Formula; Case; Functional; Remark; Result
β-Si3N4(0001) slab with 6.0 NH2 and 6.0 NH surface sites per nm²; "reaction N-SiH(NMe2)2* + N → N-Si(NMe2)2* + NH (hydrogen abstraction by a radical; following N-H* + SiH(NMe2)3 → N-SiH(NMe2)2* + HNMe2; the grafted Si is bonded to one NH of the surface), A_cell = 1.50 nm²"; r2SCAN+rVV10; -; "highest occupied level of the slab (after the step, with any gaseous product gone, relative to vacuum) -3.88 eV; lowest unoccupied level of the slab (after the step, with any gaseous product gone, relative to vacuum) -1.79 eV; change in the cell's outward dipole (after the step, with any gaseous product gone, from the surface before the step) 0.03 e Å"
(110)-oriented germanium in which every top surface atom carries one H atom; etch step (*Ge)(*GeH)2GeH + Cl2(g) → (*Ge)(*GeH)GeHCl + *GeHCl (Cl2 breaking the Ge-Ge chain bond), A_cell = 1.36 nm²; r2SCAN+rVV10; its k-points omit Γ, so the gap may be too wide; "highest occupied level of the slab (before the step, relative to vacuum) -4.97 eV; lowest unoccupied level of the slab (before the step, relative to vacuum) -2.85 eV; highest occupied level of the slab (after the step, with any gaseous product gone, relative to vacuum) -5.34 eV; lowest unoccupied level of the slab (after the step, with any gaseous product gone, relative to vacuum) -3.35 eV"
α-cristobalite SiO2(101) surface with 4.9 single silanol groups/nm²; "reaction O-SiHCl2* + OH → O-SiCl2* + H2O (hydrogen abstraction by a radical; following O-H* + SiHCl3 → O-SiHCl2* + HCl; the grafted Si is bonded to one O of the surface), A_cell = 1.63 nm²"; r2SCAN+rVV10; -; "highest occupied level of the slab (before the step, relative to vacuum) -8.08 eV; lowest unoccupied level of the slab (before the step, relative to vacuum) -1.37 eV; highest occupied level of the slab (after the step, with any gaseous product gone, relative to vacuum) -6.35 eV; lowest unoccupied level of the slab (after the step, with any gaseous product gone, relative to vacuum) -3.76 eV"
Si(100)-(2×1), with one H on each dimer atom; etch step (*Si)2(*SiH)Si• + ClF3(g) → (*Si)2(*SiH)SiF + ClF2(g) (the dangling bond taking F from ClF3), 1.18 nm² cell; r2SCAN+rVV10; its k-points omit Γ, so the gap may be too wide; "highest occupied level of the slab (before the step, relative to vacuum) -5.11 eV; lowest unoccupied level of the slab (before the step, relative to vacuum) -3.98 eV"